Calculated properties

[non-spin-polarized r²SCAN+rVV10//rev-vdW-DF2] splitting of Al(C2H5)F* into Al(C2H5)* and F* on the RuAl(110) facet (remark: the same calculation in rev-vdW-DF2 missed its lab check; these minima needn't be the lowest): forward barrier from the local minimum just before the transition state = 0.341 eV, reverse barrier from the local minimum just after the transition state = 0.032 eV
[non-spin-polarized r²SCAN+rVV10//rev-vdW-DF2] the reaction CH3NH* → CH3N* + H* on Ni2Al3(10-11) (remark: the same calculation in rev-vdW-DF2 missed its lab check; these minima needn't be the lowest): forward barrier from the local minimum just before the transition state = 1.226 eV, reverse barrier from the local minimum just after the transition state = 0.663 eV